Computed values

Crystal  Space group  Case  Method  Remark  Result  expt.
Hf3Ni3Sb4  I-43d  (111) surface, no spin  r2SCAN+rVV10  may be polar  surface energy 1.74 J/m2  -
ZrTi2N3 (zirconium titanium nitride)  Immm  -  r²SCAN  -  incompressibility 275 GPa  -
Ga4SnSb2Te  I-4  carriers: holes  HSE06  -  m_h* in the lightest direction (HSE06) 0.19 m_0; maximum effective mass of holes over all directions with the HSE06 hybrid functional 0.37 m_0; assured hole DOS mass m_dh calculated with the HSE06 hybrid functional 0.18 m_0; valence band complexity factor N_v*K* from HSE06 0.7; assured hole complexity factor calculated with the HSE06 hybrid functional 0.7; HSE06 minimum direct VB1–VB2 splitting near the VBM 0.11 eV  -
Y3Zr2N4 (yttrium zirconium nitride)  P-3m1  (0001) surface  r²SCAN  -  surface energy 1.15 J/m2  -
Ba6SnNb4O18 (barium tin niobium oxide)  R-3m  -  HSE06  -  calculated E_g 4.88 eV  -
perovskite KNiF3  Pm-3m  -  r²SCAN  -  G 46 GPa; modulus of elasticity 116 GPa  shear modulus 45.6 GPa (perovskite, 298 K, Hill average of measured single-crystal constants, ultrasonic pulse)
intermetallic Au2HfAl  Fm-3m  -  r²SCAN  -  net magnetic moment μ 0.00 Bohr magnetons per atom  -
ScZr8Nb7C16  P-1  -  r²SCAN  -  calculated E_g 0.00 eV  -
HgGaSbTe  R3m  -  HSE06  -  net magnetic moment μ 0.00 Bohr magnetons per atom  -
Zr7N8 (zirconium nitride)  P-1  (1-11) surface  PBEsol  -  work function Φ 2.77 eV  -
Cu2MgSiSeS3(010)  Pmn21  -  r²SCAN  -  non-dissociative CH4 adsorption energy with the r2SCAN functional -0.10 eV  -
CeIrSi (cerium iridium silicide)  P213  (210) surface  r²SCAN  -  surface energy 1.52 J/m2  -
intermetallic VRh  Cmmm  -  r2SCAN, from the Fermi surface  -  average plasma frequency ω_p 3.53 eV  -
intermetallic MgPtIn(111)  F-43m  -  r2SCAN+rVV10  -  surface energy 1.05 J/m2  -
Zn3Ta2O8 (zinc tantalum oxide)  C2/c  (110) surface  the study of adsorption in HSE06+D4 (starting from r2SCAN's structures)  -  OH adsorption energy (HSE06+D4) 2.17 eV  -
Tm4Rh7Ge6 (thulium rhodium germanide)  Im-3m  -  r²SCAN  -  volumetric mass density 10.73 g/cm^3; energy relative to competing phases -69 meV atom⁻¹; total DOS at the Fermi energy 0.47 per eV per atom  -